{"formula": "polar orthorhombic HfO₂", "sg": "Pca2₁", "case": "Na interstitial defect (Naᵢ), in the growth limit that most favours this defect", "xc": "r²SCAN with HSE06 band edges", "remark": "further charges may be stable", "E_f(q = +1, EF = E_VBM) [eV]": -0.56}